Simulation summary

We ran DD-PBE0 on interstitial H in amorphous In-Ga-Zn-O with an In:Ga:Zn atomic ratio of 1:4:1 (number of atoms: 174, sample index: 3, Fermi level: CBM, reference: ½H2) (remark: a learned potential made the glass; not checked against measurements) and found that its defect formation energy at the lowest-energy site, q = +1 is 0.05 eV.
We ran DFT (r2SCAN) on hydrogen interstitial (H_i) in low-density amorphous InGaZnO4, density 5.24 g/cc (number of atoms: 168, sample index: 5, Fermi level: CBM, reference: ½H2) (remark: a learned potential made the glass; not checked against measurements; includes a lasting rearrangement of the glass) and found that its minimum E_form over sites (q = -1, hydroxyl next to 2 trapped electrons) is 0.18 eV.
When interstitial H in amorphous Sn-Zn oxide (Sn:Zn = 1:2) (mean over samples, Fermi level at the conduction band minimum, against ½H2) is calculated with hybrid DFT (HSE06) (remark: a learned potential made the glass; not checked against measurements), the defect formation energy at the lowest-energy site, q = +1 is -1.10 eV and the ΔE_f(q = -1) at the lowest-energy site, with q = -1 limited to the hydride is 0.49 eV.
We ran hybrid DFT (HSE06) on H at an interstitial site in amorphous In-Sn oxide (In:Sn = 5:1 at. ratio) (number of atoms: 155, sample index: 4, Fermi level: CBM, reference: ½H2) (remark: a learned potential made the glass; not checked against measurements) and found that its defect formation energy at the lowest-energy site, q = +1 is -1.89 eV and its ΔE_f(q = -1) at the lowest-energy site, with q = -1 limited to the hydride is 0.78 eV.